Task: estimate the transition-state theory on rev-vdW-DF2//r2SCAN+rVV10 result for the reaction C4H9S* + H2 → BuSH + H* at a full inhibitor layer of butanethiol (bound by BuSH → C4H9S* + ½ H2; 6.1 per nm²) on bare Cu(111) (1.48 nm² cell, gas at 10 Pa) (remark: r2SCAN+rVV10 missed its lab check on layers' densities and losses).
Answer: Arrhenius activation energy for product desorption into the gas phase at 250 °C 0.64 eV and log10(k_des/s⁻¹) of the gaseous product at 250 °C 11.7

Task: estimate the a collision-limit estimate on ωB97M(2)//PBE0-D3(BJ) result for the gas-phase reaction SiH3(OH) → SiH3 + OH (remark: not checked against measurements).
Answer: log10(k∞,max/s⁻¹) at 200 °C -39.4, log10(k∞,max/s⁻¹) at 300 °C -29.4 and log10(k∞,max/s⁻¹) at 400 °C -22.5

Q: What does rev-vdW-DF2 with HSE06 band edges give for hafnium substituting for gallium in zinc-blende GaSb (using elemental reference phases for the atomic chemical potentials) (remark: an unsure finite-size correction; not checked against measurements)?
A: The defect formation energy E^f for a mid-gap Fermi level is 1.48 eV and the preferred defect charge q with the electron chemical potential at mid-gap is 0.00 e.

Q: What does rev-vdW-DF2//r2SCAN+rVV10 give for the reaction Mo(C6H6)2 → Mo(C6H6)* + C6H6* on Co(0001) (clean surface) (supercell area of 0.84 nm²) (remark: not checked against measurements; a structure isn't fully relaxed)?
A: The E(adsorbed products) − E(separated reactants), with the surface annealed is -2.55 eV.